Calculated properties

With PET-MAD-S 1.6+D3(BJ) (machine-learned potential), we obtain for Zr4N4AtI3 in #42 a volume of 24.4 Å³ per atom.

With LDA, we obtain for Pb2SrAs2 in #164 a volume of 29.2 Å³ per atom.